Crystal & Symmetry & Case & Functional & Remark & Substitution energy [eV] \\
\hline
tetragonal BiSn3Ag4Ba2 & No. 115 & substitutional Sb on the Sn site (4-fold site), 1 in 12 & HSE06 hybrid DFT & - & -0.2 \\
trigonal GeSi5C5Sn & No. 143 & substitutional B on the C site (site 2 of 3), 1 in 30 & GGA-PBEsol & - & 1.0 \\
TiZr2TaSe8 & C2/m & Te substituting for Se (site 1 of 4), 1 in 16 & SevenNet-0 (machine-learned potential) & doubtful: it includes the strain energy of another functional's geometry & 0.4 \\
trigonal ZrHf2Ba3O9 & No. 164 & substitutional Bi on the Hf site, 1 in 6 & BEEF-vdW & doubtful: it includes the strain energy of another functional's geometry & 8.7 \\
hexagonal AlIn2N3 & No. 186 & substitutional Ga on the Al site, 1 in 8 & r2SCAN+SOC & - & 1.7 \\
orthorhombic AlGaCuHf & No. 47 & substitutional Zn on the Ga site, 1 in 8 & GGA-PBEsol & - & 0.6 \\
hexagonal SnPtMg & No. 189 & substitutional Ni on the Pt site (next to 3 Mg and 6 Sn), 1 in 9 & GGA-PBEsol & - & 0.8 \\
zircon VScO4 & - & substitutional Nb on the Sc site, 1 in 6 & GGA-PBEsol & - & 3.6 \\
cubic Laves phase Co2Hf & - & substitutional Fe on the Co site, 1 in 16 & r2SCAN meta-GGA & - & 0.1 \\
half-Heusler PtTiGe & - & substitutional Pb on the Ge site, 1 in 8 & SCAN+rVV10 & doubtful: it includes the strain energy of another functional's geometry & 1.5 \\
Y2IrPt3Al4 & P-4m2 & Ga substituting for Al (site 1 of 3), 1 in 16 & r2SCAN+SOC & doubtful: it includes the strain energy of another functional's geometry & 0.4 \\
trigonal Sn3Ge2S2Se8 & No. 164 & substitutional P on the S site, 1 in 6 & PET-MAD-S 1.6 (machine-learned potential) & doubtful: it includes the strain energy of another functional's geometry & 2.7 \\
TiNbV4 & F-43m & Ta substituting for Nb, 1 in 4 & PET-OMat-S (machine-learned potential) & - & -0.1 \\
tetragonal Al3Pd2Nb & No. 123 & substitutional Hf on the Nb site, 1 in 4 & MACE-MPA-0 (machine-learned potential) & - & -0.3 \\
hexagonal SnPdAg2 & No. 187 & substitutional In on the Pd site, 1 in 9 & PET-OMat-S (machine-learned potential) & - & -0.9 \\
orthorhombic InAsO4 & No. 63 & substitutional Pb on the In site, 1 in 8 & GGA-PBEsol & - & 2.2 \\